First-principles data

Within DFT-PBEsol, FeTaF6 (Fm-3m) (+2% uniaxial strain along [001], other dimensions held) is found to have an electronic DOS in a window of about ±0.2 eV centered on the Fermi energy of 0.611 states/eV per atom, a spin polarisation in the vicinity of the Fermi level of -100 %, a maximum local spin moment of 3.270 μ_B, a strain energy of 2.635 meV/atom and a σ (uniaxial, tension positive) of 2.386 GPa.
WPd3 (I4/mmm) was studied in HISS, where its electronic DOS in a window of about ±0.2 eV centered on the Fermi energy equals 0.439 states/eV per atom and its mean carrier speed at the Fermi energy equals 5.880 10⁵ m/s.
Within WC, SrCaPd2Ga2 (P-3m1) (keeping the SrCaAu2Ga2 lattice) is found to have an electronic DOS in a window of about ±0.2 eV centered on the Fermi energy of 0.648 states/eV per atom.
CaZnSi (P4/nmm) was studied in DFT-r2SCAN, where its electronic DOS in a window of about ±0.2 eV centered on the Fermi energy equals 0.150 states/eV per atom, its direction-averaged Drude plasma frequency equals 2.216 eV, its intraband plasma frequency ω_p (E ∥ ab) equals 2.687 eV, its c-axis unscreened plasma energy equals 0.543 eV, its mean ρ_0 × λ over crystal directions equals 67.14 10⁻¹⁶ Ω m² and its ρλ figure of merit for basal-plane transport equals 46.87 10⁻¹⁶ Ω m².
MoAs2 (C2/m) was studied in DFT (LDA), where its electronic DOS in a window of about ±0.2 eV centered on the Fermi energy equals 0.370 states/eV per atom.
MgCuNi2C (P4/mmm) was studied in DFT-PBEsol, where its electronic DOS in a window of about ±0.2 eV centered on the Fermi energy equals 0.520 states/eV per atom, its arithmetic mean of the Voigt and Reuss shear moduli equals 73.74 GPa, its E_Hill equals 194.3 GPa, its single-crystal elastic constant C11 equals 357.1 GPa, its single-crystal elastic constant C12 equals 108.4 GPa and its single-crystal elastic constant C13 equals 89.05 GPa.
Within r2SCAN-L, PdNiO2 (R-3m) is found to have an electronic DOS in a window of about ±0.2 eV centered on the Fermi energy of 0.610 states/eV per atom and a mean carrier speed at the Fermi energy of 2.981 10⁵ m/s.
Within DFT-r2SCAN, MgScCu2Ga2 (P-3m1) is found to have an electronic DOS in a window of about ±0.2 eV centered on the Fermi energy of 0.404 states/eV per atom, a direction-averaged Drude plasma frequency of 5.845 eV, an intraband plasma frequency ω_p (E ∥ ab) of 5.203 eV, a c-axis unscreened plasma energy of 6.953 eV, a mean ρ_0 × λ over crystal directions of 11.17 10⁻¹⁶ Ω m² and a ρλ figure of merit for basal-plane transport of 13.43 10⁻¹⁶ Ω m².
Within vdW-DF3-opt2, rocksalt InAs (Fm-3m) (biaxial ε_∥ = -1%, (001) plane) is found to have an electronic DOS in a window of about ±0.2 eV centered on the Fermi energy of 0.577 states/eV per atom, a mean carrier speed at the Fermi energy of 8.391 10⁵ m/s, a strain energy of 2.676 meV/atom and an average in-plane normal stress (+ tensile, − compressive) of -1.744 GPa.
MgCuAl (Cmcm) was studied in optB88-vdW, where its electronic DOS in a window of about ±0.2 eV centered on the Fermi energy equals 0.269 states/eV per atom.
Sc3CuIn2Al3 (P-62m) was studied in HSE12, where its electronic DOS in a window of about ±0.2 eV centered on the Fermi energy equals 0.390 states/eV per atom.
YAu2In (Fm-3m) (on the lattice of ZrAu2In) was studied in WC, where its electronic DOS in a window of about ±0.2 eV centered on the Fermi energy equals 0.378 states/eV per atom.
Within DFT-PBEsol, CdO (Fm-3m) is found to have an electronic DOS in a window of about ±0.2 eV centered on the Fermi energy of 0.229 states/eV per atom and a mean carrier speed at the Fermi energy of 2.354 10⁵ m/s.
Ba2NaIn (Fm-3m) was studied in DFT-r2SCAN, where its electronic DOS in a window of about ±0.2 eV centered on the Fermi energy equals 0.954 states/eV per atom and its mean carrier speed at the Fermi energy equals 2.570 10⁵ m/s.
TaVMn4Ga2 (I4/mmm) was studied in PBEsol+SOC (remark: doubtful), where its electronic DOS in a window of about ±0.2 eV centered on the Fermi energy equals 0.703 states/eV per atom, its maximum local spin moment equals 1.741 μ_B and its largest absolute orbital contribution to an atom's magnetic moment equals 0.046 μ_B.
NbRuFe4 (F-43m) was studied in DFT-PBEsol, where its electronic DOS in a window of about ±0.2 eV centered on the Fermi energy equals 1.312 states/eV per atom, its spin polarisation in the vicinity of the Fermi level equals -3.14 %, its arithmetic mean of the Voigt and Reuss shear moduli equals 122.5 GPa, its E_Hill equals 312.1 GPa, its single-crystal elastic constant C11 equals 362.1 GPa and its single-crystal elastic constant C12 equals 163.8 GPa.